{"formula": "Ga2AlB2P5", "sg": "R3m, #160", "xc": "PBEsol", "elastic stiffness coefficient c33 [GPa]": 254.9, "elastic stiffness coefficient c44 [GPa]": 54.98, "isotropic Poisson ratio (VRH)": 0.241, "Vickers hardness HV from an empirical formula [GPa]": 9.851, "vL (polycrystal) [km s⁻¹]": 7.468, "vt (polycrystal) [km s⁻¹]": 4.361}
{"formula": "rubidium lithium telluride RbLiTe", "sg": "P-6m2, #187", "xc": "HSE06", "calculated min. direct gap [eV]": 2.944, "hole conductivity effective mass (directional harmonic mean) [m_e]": 0.756}